Crystal, Symmetry, System, Functional, Remark, Result
amorphous indium zinc oxide with an atomic In:Zn ratio of 1:2, -, "O atom (bonded to 3 In; 2.99 Å from the defect) at interstitial H (charge -1; as a hydroxyl; nearest metals In at 2.4 Å, Zn at 2.5 Å, Zn at 2.5 Å, In at 2.6 Å and Zn at 3.4 Å)", r2SCAN meta-GGA, "such values missed their lab check; a learned potential made the glass; it may ionize in a larger cell; metals trap two of the electrons, and in HSE06 such forms are almost never as stable as charge +1", ¹⁷O quadrupolar coupling constant C_Q 5.18 MHz; quadrupolar asymmetry 0.08
bare monoclinic HfO2(-111), -, "surface Hf atom (bonded to 6 O, and to As of the adsorbate; 1.1 Å below the adsorbate-free surface's top heavy atom) beside intact adsorbed AsH3, coverage 0.76 per nm²", r2SCAN+rVV10, -, shortest Hf-O bond distance 2.05 Å; longest Hf–O bond length 2.26 Å; length of the Hf-As bond to the adsorbed species 2.97 Å
the reaction Al(dmap)(CH3)2* → Al(dmap)(CH3)* + CH3* on Al-terminated NiAl(100), -, dmap: 1-dimethylamino-2-propoxide, harmonic transition-state theory on r2SCAN+rVV10//rev-vdW-DF2, "the same calculation in rev-vdW-DF2 missed its lab check on barriers; no saddle, as the path falls straight to the products", "log10 of the forward rate constant in s⁻¹ at 200 °C 12.5; log10 of the forward rate constant in s⁻¹ at 300 °C 12.5; log10 of the forward rate constant in s⁻¹ at 400 °C 12.5; 300 °C reverse rate constant per site at unit coverages, log10(k/s⁻¹) 8.1; log10 of the reaction probability per gas-surface collision at 300 °C 0.0"
bilayer of α-In2Se3-type Ga2S3 (fourfold side down) sliding from AbBcA BcCaB to AbBcA CaAbC stacking, -, "sites lettered from the bottom, anions in capitals", optB86b-vdW, not checked against measurements; this method probably binds layers somewhat too strongly, interlayer binding energy (in AbBcA BcCaB stacking) 20.03 meV/Å²
amorphous Ga₂O₃, -, "Ga atom (bonded to 5 O; 3.09 Å from the defect) at interstitial H (charge -1; as a hydroxyl; nearest metals Ga at 2.5 Å, Ga at 2.5 Å, Ga at 2.8 Å, Ga at 2.9 Å and Ga at 3.1 Å)", HSE06 on r2SCAN geometries, such values missed their lab check; a learned potential made the glass; metals trap two of the electrons, ⁷¹Ga quadrupolar coupling constant C_Q 4.5 MHz
rutile TiO₂, P4₂/mnm, "Tc_Ti, charge -2, spin 3/2, about Cs symmetry, nucleus: O with 3 Ti at 1.87 to 2.03 Å, 4.58 Å from the atom with the most spin", r2SCAN on HSE06 geometries, this charge is never the stable one, local spin population from Voronoi analysis 0.010 electrons
diamond (Fd-3m) with 1.56% of the C atoms replaced by In (2.8×10²¹ cm⁻³), -, "periodic array of neutral dopants, at the undoped r2SCAN lattice, no spin-orbit coupling", LAK on r2SCAN geometries, not checked against measurements; the valence band edge is ill-defined, theoretical mean position of the majority-spin In p level in the band gap with respect to the valence band top 0.44 eV; theoretical bottom of the majority-spin In p level in the gap above the valence band edge 0.05 eV; theoretical highest energy of the majority-spin In p-like gap state above the top of the valence band 0.80 eV; electron filling of the majority-spin indium p level in the bandgap 100 %; In weight of the majority-spin In p gap level 27 %
migration of the N atom deeper into Rh at its (100) surface, -, "the most weakly bound atom of an adsorbed layer of 5.2 N atoms/nm² (3 per cell), with the others left on the surface, from its most stable site up to 2.15 Å deep to that 2.15 to 4.3 Å deep", BEEF-vdW + harmonic transition-state theory on rescaled rev-vdW-DF2 geometries and vibrations, not checked against measurements, base-10 logarithm of the rate constant in s⁻¹ at 200 °C -6.2; base-10 logarithm of the rate constant in s⁻¹ at 300 °C -2.9; base-10 logarithm of the rate constant in s⁻¹ at 400 °C -0.5
amorphous indium gallium oxide with an atomic In:Ga ratio of 1:1, -, "O atom (neighbours Ga at 1.90 Å (which has 4 O), In at 2.05 Å (5 O), In at 2.16 Å (5 O); 2.36 Å from the defect) at interstitial H (charge -1; as H on metal; nearest metals Ga at 1.7 Å, In at 1.9 Å, Ga at 2.9 Å, Ga at 3.0 Å and In at 3.5 Å)", HSE06 ΔSCF on r2SCAN geometries, "not checked against measurements; a learned potential made the glass; usually not the lowest form at this charge; without the cell's charged background, about 0.2 eV higher per unit of positive charge", core-electron binding energy shift ΔCEBE of O 1s from the O mean in the defect-free film -0.63 eV
additional S atom in a-WSi₂, -, "in one cell, at the highest saddle of the easiest endless path, with nearby atoms Si 2.11, Si 2.12, Si 2.34, W 2.72 Å away, without zero-point energy", r2SCAN meta-GGA, not checked against measurements; for H in metallic glasses such barriers are mostly above the measured ones; a learned potential made the glass, overall activation barrier per atom for permeation from triplet S₂ in the gas phase 2.58 eV
"V_O with NH added, near the amorphous HfO₂/amorphous In₂O₃ interface", -, 5.4 Å into the amorphous HfO2 from interface 1, HSE06 hybrid DFT, one site in one model; the passivant doesn't stay bonded at the defect; its depth differs with its charge; this method missed its lab check, "A_iso(14N) of the atom with the highest spin population, q = +4 23.0 MHz"
"BCl₃ on hydroxyl-covered α-Al₂O₃ (0001) with μ1-OH and bridging OH densities of 5.1 and 5.1 nm⁻², respectively", -, "coverage 0.73 per nm², reacted: split into BCl2 (on O) and Cl (on Al), 1 B-Cl bond opened", ωB97M-V//r2SCAN+rVV10, not checked against measurements; other products may be lower, adsorption energy of the reacted state relative to the gas-phase molecule (negative if exothermic) -2.31 eV
SiH3SiH2 adsorbed on Si-terminated tetragonal MoSi2(112) precovered with 16.9 F per nm², -, 1.24 nm² cell, optB88-vdW//rev-vdW-DF2, "the same calculation in rev-vdW-DF2 missed its lab check on clean surfaces; the surface itself rearranges; the layer rearranges into a higher form than its reference, and a lower one may exist; the layer has a lower arrangement that the search missed; may include a further rebuilding of the surface", E_form using SiH₄ gas and H₂ gas as references 0.25 eV; change in adsorption energy relative to the clean surface (positive = weaker binding) 1.18 eV
SiMe3(NHSiMe3) adsorbed on bare β-Si3N4(0001), -, "coverage 0.67 per nm², intact", r2SCAN+rVV10, "the surface is metastable, as it has a lower form; at best metastable, as a reacted form is lower in r2SCAN+rVV10", shortest bond from adsorbate N to surface Si 1.89 Å; maximum adsorption-induced Si–N bond length change 0.157 Å; maximum adsorption-induced Si–C bond length change 0.023 Å; maximum adsorption-induced N–H bond length change 0.020 Å
MoN, Pnma, "interstitial iron (Feᵢ) diffusion, axes b < c < a", PBEsol on r2SCAN geometries, "not checked against measurements; the perfect host can distort, which makes this less sure", "migration barrier E_m (∥ [010]) 4.17 eV; upper bound on the 3D migration barrier 4.71 eV; solution energy at the highest saddle point, relative to bulk Fe 7.26 eV"
(101) surface of α-cristobalite SiO₂ with 4.9 Q³ silanols per nm², -, "reaction O-Ge(OEt)3* + Te(SiMe3)2 → O-Ge(OEt)2(Te(SiMe3))* + SiMe3(OEt) (ligand swap with a co-reactant; following O-H* + Ge(OEt)4 → O-Ge(OEt)3* + EtOH; the grafted Ge is bonded to one O of the surface), 1.63 nm² cell", r2SCAN+rVV10, -, "E_HOMO − E_vac of the slab before the reaction step -7.24 eV; lowest unoccupied eigenvalue of the slab prior to the step (E_vac = 0) -1.27 eV; Δμ_⊥ per cell (TS minus unreacted surface, positive toward vacuum) 0.49 e Å"
BAs, F4̄3m, "under a constant hydrostatic pressure of 4 GPa, in tension along [100], other stresses relaxed, stress and strain counted from the hydrostatic state", GGA-PBEsol, not checked against measurements, ideal strength in tension (first peak of the true stress vs. strain curve) 55.6 GPa; nominal tensile strain at the stress maximum 30 %
p(2×2)-O on Ru(0001) at a quarter monolayer in hcp hollows, -, "band of the symmetric C-H stretch of CH3 bonded to Pt (3 modes per cell) at the reacting site after the step Pt(MeCp)Me3 → C9H15Pt* + H* (Pt(MeCp)Me3 dissociates at a C-H bond of the ring's methyl), 1.0 nm² cell", GGA-PBEsol, such values missed their lab check in r2SCAN+rVV10; the product may have lower forms, intensity-weighted band centre (harmonic) 2948 cm-1
reaction Cu(P(CH3)3)(acac)* → Cu(P(CH3)3)* + acac* on Al-terminated θ-CuAl2(001) precovered with 1.6 acac per nm², -, "1.83 nm² cell, acac: acetylacetonate", r2SCAN+rVV10//rev-vdW-DF2, "the same calculation in rev-vdW-DF2 missed its lab check on clean surfaces' barriers; the layer rearranges into a higher form than its reference, and a lower one may exist; any barrier to entering the layer is left out; only an estimate, as no saddle converged", E_TS relative to the gas-phase reactant -3.72 eV
BN, F-43m, "interstitial Mg, neutral", PBEsol (partly with r2SCAN force constants) + T-matrix and Boltzmann transport, "the same calculation in r2SCAN missed its lab check; rough, as it's largely extrapolated to long waves; from a small supercell, whose images affect the defect strongly", phonon thermal conductivity at 300 K and a defect density of 1 × 10²¹ cm⁻³ 87.3 W/mK
a Ga dangling bond (backed by three N) with added OH near the interface of SiO2 on the polar faces of GaN, -, "0.6 Å into the GaN from interface 1, the Ga face, (0001), of GaN against SiO2", r2SCAN meta-GGA, one site in one model; the passivant also bonds to other atoms; this method missed its lab check, "O–H separation at charge state 0 0.974 Å; oxygen–hydrogen harmonic stretching wavenumber, charge state 0 3587 cm-1; fundamental O-H stretch frequency (anharmonic), charge state 0 3370 cm-1; O-D stretch frequency in the harmonic approximation, charge state 0 2611 cm-1; anharmonic O-deuterium stretching vibrational frequency in the 0 charge state 2496 cm-1"
dissociation SiHCl₃* → SiHCl₂* + Cl* on the mixed Ru/Si-terminated RuSi(110) surface (CsCl structure) precovered with 16.5 Ru atoms per nm², -, 0.97 nm² cell, RPBE//rev-vdW-DF2, "the program warned about an electronic state; an adsorbed state may be short-lived; it may split as it lands; the saddle is mainly another motion than the bond's breaking; further bonds break past the saddle; the reactant is unbound in this method, so this means little", activation energy from the adsorbed reactant 0.19 eV
HfZrO₄, Pc, "C_O, on the O site with 2 Hf + 2 Zr neighbours at a mean 2.19 Å, net spin 0 μB at charge +4 and 1 μB at charge +3, in a metastable form at charge +4", DD-r2SCAN, "it has rearranged away from the named sites; from an extrapolated curve; such barriers missed their lab check, and real ones can be far lower", "ΔE_b for electron capture, q = +4 (classical, from potential energy curves along the configuration coordinate) 1.00 eV"
"bare Si0.5Ge0.5(100), with buckled dimers (p(2×2))", -, "one impact of a neutral 50 eV Ar atom, incident along the normal, aimed at a point 0.1 Å from the highest Si atom, on a line that passes 0.10 Å from Si 0.9 Å below the top and 1.97 Å from Ge 3.1 Å below the top, slab at 0 K, depths below the host's highest atom, negative above it", r2SCAN molecular dynamics, "one trajectory, not a mean", PE gain (t = 330.9 fs) 22.79 eV; PE gain (t = 582.9 fs) 21.01 eV
Au self-diffusion along the Σ5 (210)[001] symmetric tilt grain boundary in fcc Au, -, -, r2SCAN meta-GGA, this method missed its lab check, activation energy for diffusion along [001] (including any defect formation energy) 0.53 eV; activation energy for diffusion along [12̄0] (including any defect formation energy) 0.52 eV
MoP, P6̄m2, "WC-type structure, in shear on (0001) along [1-100], other stresses relaxed", RPBE, -, τ_true at shear strain γ = 1.4% 2.25 GPa; τ_true at shear strain γ = 3.5% 5.56 GPa; τ_true at shear strain γ = 7% 10.8 GPa; τ_true at shear strain γ = 10.5% 15.2 GPa; τ_true at shear strain γ = 14% 18.4 GPa; τ_true at shear strain γ = 17.5% 19.8 GPa
Si/Ti-terminated (210) face of TiSi with one bromine atom substituted at a top-layer silicon site, -, "axes b < c < a, Br relaxes off the site", BEEF-vdW on rescaled rev-vdW-DF2 geometries, the same calculation in rev-vdW-DF2 missed its lab check on pure metals, E_f(Br_Si) vs. HBr(g) − 0.5 H₂(g) and solid Si -0.49 eV; segregation energy relative to the equivalent site 5.0 Å below the surface (negative if this site is favored) -3.88 eV
diamond cubic Si, Fd-3m, "Sn on Si's site next to interstitial Cu, net spin 0 μB at charge +1 and 1 μB at charge 0", HISS, depends on the cell's size; this method missed its lab check, charge-state transition level (+1/0) referenced to the VBM 1.35 eV; charge-state transition level (+1/0) under the CBM 0.07 eV
Ta2C, P-3m1, "interstitial Cl, another low site, Cl takes a site of C and pushes that atom out, Cl next to 6 Ta and 1 C, host C displaced off the lattice sites, 0.22 Å from the nearest ideal C site", r2SCAN meta-GGA, -, lowest of the three local vibrational mode energies of Cl (host atoms fixed) 45 meV; energy quantum of the second-highest of the three localised chlorine vibrations with the host held fixed 45 meV; vibrational quantum hν of Cl in a rigid host (stiffest of three modes) 46 meV
"surface step Si₂H₆* + Cl* → SiH₃SiH₂* + HCl* on the Ni/Si-terminated (010) surface of NiSi, indexed with axes b < a < c", -, -, harmonic transition-state theory on r2SCAN+rVV10//rev-vdW-DF2, "the same calculation in rev-vdW-DF2 missed its lab check on barriers; the barrier may be far too high, as the path may not begin at the reactant's lowest pose", "300 °C reverse rate constant per site at unit coverages, log10(k/s⁻¹) 9.0"
F diffusion into the Co/Si-terminated CoSi₂(110) surface, -, "the most weakly bound atom of an adsorbed layer of 4.9 F atoms/nm² (4 per cell), with the others left on the surface, from its most stable site up to 2.15 Å deep to that 2.15 to 4.3 Å deep", RPBE + harmonic transition-state theory on rescaled rev-vdW-DF2 geometries and vibrations, "not checked against measurements; metastable, as a structure with a displaced host atom lies over 1 eV lower", base-10 logarithm of the rate constant in s⁻¹ at 200 °C 8.2; base-10 logarithm of the rate constant in s⁻¹ at 300 °C 9.1; base-10 logarithm of the rate constant in s⁻¹ at 400 °C 9.7
cyclo[C(CH3)(SiI3)CHCHCHCH] adsorbed on Si-terminated HfSi(210) (axes b < c < a), -, -, r2SCAN+rVV10//rev-vdW-DF2, "the same calculation in rev-vdW-DF2 missed its lab check; an adsorbate has partly split; some starts fell apart, so it may be short-lived", binding energy to the surface (negative if bound) -2.42 eV; formation energy w.r.t. CH₄(g) + SiH₄(g) + HI(g) + H₂(g) 2.75 eV